Computed values

Task: estimate the DFT-r2SCAN result for MgRu8Ga23 (Cm, #8).
Answer: density 7.16 g/cm³, decomposition energy ΔE_d (compound minus competing phases) 19 meV/atom, crystal binding energy relative to isolated atoms 4.05 eV atom⁻¹ and electronic density of states at the Fermi level N(E_F) 0.26 per eV per atom

Task: estimate the DFT-r2SCAN result for ReAs (P2_13, #198).
Answer: density 13.76 g/cm³, decomposition energy ΔE_d (compound minus competing phases) 275 meV/atom and crystal binding energy relative to isolated atoms 4.93 eV atom⁻¹

Task: estimate the r²SCAN+rVV10 result for SnTa2SeS4 (P21/c).
Answer: density 6.61 g/cm³, decomposition energy ΔE_d (compound minus competing phases) 8 meV/atom, crystal binding energy relative to isolated atoms 5.41 eV atom⁻¹ and electronic density of states at the Fermi level N(E_F) 0.38 per eV per atom

Q: What does DFT-r2SCAN give for BaMg2Al2N4 (P4/m)?
A: The density is 4.25 g/cm³ and the crystal binding energy relative to isolated atoms is 4.74 eV atom⁻¹.